compound & symmetry & case & functional & remark & substitutional energy [eV] \\
\hline
tetragonal MnV2O4 & I41/amd, tetragonal & vanadium-site Pb (Pb_V), 1 out of 8 & DFT (r2SCAN) & not the ground state; doubtful: the reference from which the result counts may be unsound & 4.3 \\
orthorhombic La5Co2Te & Fmmm, orthorhombic & Co-site Ni (Ni_Co), 1 out of 8 & DFT (PBEsol) & doubtful: the cells may differ in a second way, such as a distortion that only some of them made, so their differences needn't come from the stated change & -0.5 \\
orthorhombic Ca2SnO4 & Pbam, orthorhombic & Ca-site Ba (Ba_Ca), 1 out of 8 & DFT (r2SCAN) & - & 1.7 \\
trigonal Ga2AlAs2Sb & P3m1, trigonal & As-site Si (Si_As) (site 1 of 4), 1 out of 12 & DFT (r2SCAN) & - & 1.4 \\
CaLaRu2Sn2 & P4mm & Ga substituting for Sn (site 2 of 2), 1 in 8 & SCAN & doubtful: it includes the strain energy of another functional's geometry & 0.1 \\
monoclinic Ba5Sb4 & P21/c, monoclinic & Ba-site K (K_Ba) (site 1 of 3), 1 out of 20 & PET-MAD-S 1.6 (machine-learned potential) & - & 1.3 \\
RuO2 & Pa-3 & Pt substituting for Ru, 1 in 8 & hybrid DFT (HSE06) & - & 1.4 \\
Cd3Hg3Se2Te4 & P1 & Bi substituting for Te (4-fold site), 1 in 8 & r2SCAN-L & doubtful: it includes the strain energy of another functional's geometry & 1.3 \\
tetragonal In2Al5Sb7 & I-4m2, tetragonal & Al-site Si (Si_Al) (site 3 of 3), 1 out of 10 & DFT (PBEsol) & - & 1.4 \\
Cd2Sn2As3Sb & C2 & Se substituting for As (site 1 of 2), 1 in 12 & DFT (r2SCAN) & doubtful & -0.1 \\
ZnIn2S2Se2 & P1 & As substituting for Se (site 2 of 2), 1 in 10 & hybrid DFT (HSE06) & - & 1.8 \\
tetragonal BaSrMnO4 & I4mm, tetragonal & Sr-site Pb (Pb_Sr), 1 out of 4 & hybrid DFT (HSE06) & - & 4.2 \\
orthorhombic Zn2AlNO2 & Cmc21, orthorhombic & Al-site Ga (Ga_Al), 1 out of 6 & SCAN+rVV10 & doubtful: it includes the strain energy of another functional's geometry & 2.6 \\
cubic Rb2LiInF6 & Fm-3m, cubic & Rb-site Sr (Sr_Rb), 1 out of 8 & PET-OMat-S (machine-learned potential) & - & -1.6 \\
MgC2 & P42/mnm & Mo substituting for Mg, 1 in 16 & r2SCAN+rVV10 & - & 2.2 \\
In4GaAl2P7 & Imm2 & Se substituting for P (site 3 of 7), 1 in 14 & optB88-vdW & doubtful: it includes the strain energy of another functional's geometry & 0.5 \\
Y6SbP2S3 & P-1 & Se substituting for S (site 2 of 2), 1 in 9 & hybrid DFT (HSE06) & - & 0.3 \\
monoclinic In5N2As3 & Cm, monoclinic & N-site C (C_N), 1 out of 6 & DFT (r2SCAN) & - & 1.9 \\
tetragonal Zn2SnSiP4 & I-4, tetragonal & P-site Ge (Ge_P), 1 out of 16 & r2SCAN+SOC & doubtful: it includes the strain energy of another functional's geometry & 1.6 \\
L21 TiPd2Al & - & Ti-site Hf (Hf_Ti), 1 out of 8 & DFT (LDA) & doubtful: it includes the strain energy of another functional's geometry & -0.2 \\
hexagonal Sc5Si3 & P63/mcm, hexagonal & Si-site Ni (Ni_Si), 1 out of 12 & hybrid DFT (HSE06) & doubtful: it includes the strain energy of another functional's geometry & 1.8 \\
In7As2Sb5 & P1 & Cd substituting for In (site 1 of 7), 1 in 14 & DFT (LDA) & doubtful: it includes the strain energy of another functional's geometry & 0.5 \\
triclinic Cd3In2GeO8 & P1, triclinic & Cd-site Ga (Ga_Cd) (site 1 of 3), 1 out of 6 & hybrid DFT (HSE06) & doubtful: it includes the strain energy of another functional's geometry & -1.8 \\
Bi2WO6 & Aea2 & Ti substituting for W, 1 in 4 & r2SCAN+rVV10 & - & 1.1 \\
trigonal InSb2Se3 & P-3m1, trigonal & Sb-site As (As_Sb) (3-fold site), 1 out of 12 & rVV10 & - & -0.1 \\
alpha-cristobalite GeO2 & P41212 & W substituting for Ge, 1 in 8 & OFR2 & doubtful: it includes the strain energy of another functional's geometry & 1.8 \\
Hf6PtAl2 & P-62m & Cd substituting for Al, 1 in 6 & hybrid DFT (HSE06) & - & 1.4 \\
YCo3O6 & C2/m & Ir substituting for Co (site 1 of 2), 1 in 9 & hybrid DFT (HSE06) & doubtful: it includes the strain energy of another functional's geometry & 2.6 \\
cubic Nb6RuIn & Pm-3, cubic & Ru-site Ir (Ir_Ru), 1 out of 4 & mBEEF & doubtful: it includes the strain energy of another functional's geometry & -0.8 \\
tetragonal Sc2PdAu & P4/mmm, tetragonal & Sc-site Lu (Lu_Sc), 1 out of 16 & hybrid DFT (HSE06) & - & 0.0 \\
SrZnBiF & P4/nmm & Si substituting for Bi, 1 in 8 & PET-OMat-S (machine-learned potential) & - & 0.1 \\
ScHfIrRh & F-43m & Ru substituting for Rh, 1 in 8 & DFT (r2SCAN) & - & 0.3 \\